Computed values

1. amorphous Si$_3$N$_4$ with NH$_2$ and NH surface densities of 4.3 and 4.3 nm⁻², etch step (*N)2SiF2 + HCl(g) → (*N)SiClF2 + *NH (HCl breaking the Si-N back bond; once the site has reacted with 1 HF), at the silicon atom that originally has 1.59 and 1.60 Å Si-F bonds and 1.71 and 1.73 Å Si-N bonds, losing the 1.71 Å bond, 1.16 nm² per cell: r²SCAN+rVV10 (remark: one patch of a glass that a learned potential made; one site of one small amorphous model; the saddle covers only a later part of the step; the saddle may be that of another motion; the surface is metastable, as it has a lower form) Si-Cl distance at the transition state (a bond that the reaction forms) 2.30 Å, N-H distance at the transition state (a bond that the reaction forms) 1.03 Å, chlorine–hydrogen separation in the transition state for the bond that breaks 2.24 Å, silicon–nitrogen separation in the transition state for the bond that breaks 1.92 Å